With PBEsol, we obtain for Ga<sub>3</sub>Al<sub>5</sub>PAs<sub>7</sub> [Pm, #6] (uniaxial [001] strain of +1.6%, laterally clamped) a calculated lowest direct band-gap energy E<sub>dir</sub> of 0.942 eV.

With DD-PBE0, we obtain for HgAlNO [Pmma] a calculated lowest direct band-gap energy E<sub>dir</sub> of 3.641 eV.